| Compound | Symmetry | Case | Method | Volume change [%] |
|---|---|---|---|---|
| LiAuH2S2 | Pm | external pressure of 3 GPa | DFT (PBEsol) | -8.889 |
| Ca3HfTiO7 | I4mm | external pressure of 4 GPa | r2SCAN meta-GGA | -2.386 |
| Ta2FeSi2 | P4/mbm | external pressure of 2 GPa | r2SCAN meta-GGA | -0.852 |
| Al3P2As | P3m1 | external pressure of 4 GPa | DFT (PBEsol) | -4.365 |